At the r2SCAN level, W migration by the interstitial mechanism in GaP (F-43m) (zinc-blende, charge 0) (remark: If the spin changes on the way, to 2 unpaired electrons, the barrier in r2SCAN in the smaller cell could be as low as 2.00 eV; If the spin changes on the way, to 4 unpaired electrons, the barrier in r2SCAN could be as low as 1.76 eV; If the spin changes on the way, to 4 unpaired electrons, the barrier in HSE06 could be as low as 1.84 eV) shows a migration barrier for 3D diffusion of 2.24 eV.

According to r2SCAN, the (101) surface plane of tetragonal Mg3NiSc4 (P4/mmm) (Sc-terminated, with Sc beneath and, on the other side, Mg-terminated, with Ni beneath) has an averaged surface energy E_surf of 1.40 J m⁻² and an average isotropic surface stress (positive = tensile) of 1.0 N/m.

According to r2SCAN, the (010) surface plane of orthorhombic H4Rb2Zn (Pnma) (H-terminated, with Rb2ZnH2 beneath) has an out-of-plane displacement of outer hydrogen atoms (positive away from the slab centre) of -0.09 Å.

At the PBE0 level, the B_Si-V_N complex in β-N4Si3 shows a transition level ε(0/+2) measured from the VBM of 1.54 eV.

According to r2SCAN+rVV10, the (010) surface plane of orthorhombic Ge2O7S (Pmn2_1) (terminated by O (out of 3 O), with S, 2 O (out of 3 O) and O beneath, from the bulk band edges) has an ionization potential of 9.6 eV.

At the r2SCAN level, neutral V_Te in orthorhombic Sc7Te (Cmcm) (Te-rich growth conditions) shows a defect formation energy of 3.8 eV.

According to HSE06, the Ge_Y-V_O complex in cubic O3Y2 (Ia-3) has a metastable transition level ε(+2/+3) measured from the VBM of 3.22 eV, a metastable transition level ε(+2/+3) measured down from the CBM of 2.44 eV, a metastable transition level ε(+1/+2) measured from the VBM of 2.22 eV, a metastable transition level ε(+1/+2) measured down from the CBM of 3.44 eV, a metastable transition level ε(0/+1) measured from the VBM of 4.31 eV and a metastable transition level ε(0/+1) measured down from the CBM of 1.35 eV.

At the r2SCAN level, the Ca_Zr-Mg_Zr complex in monoclinic O2Zr (P2_1/c) (remark: the host may rearrange around Ca_Zr–Mg_Zr(-2)) shows a metastable transition level ε(-3/-2) measured from the VBM of 1.29 eV.

According to HSE06, the (101) surface plane of tetragonal BaBiFMn (P4/nmm) (Ba-terminated, with MnF beneath, from the bulk band edges) has an electron affinity χ of 1.4 eV.

According to DD-RSH-CAM, V_Se in orthorhombic S3Sb4Se3 (Pmc2_1) (2a site at (0, 0.05, 0.69)) (remark: further charges may be stable) has a transition level ε(0/+2) measured from the VBM of 1.06 eV and a transition level ε(0/+2) measured down from the CBM of 0.37 eV.

According to r2SCAN, a randomly mixed alloy of Rh1.5Co0.5Si (Pnma) has a ΔHf of -0.6 eV atom⁻¹.

According to r2SCAN, the (111) surface of half-Heusler ScPdSb (F-43m) (ending in Sb over Pd, from the bulk band edges) has an electron affinity χ of 4.6 eV.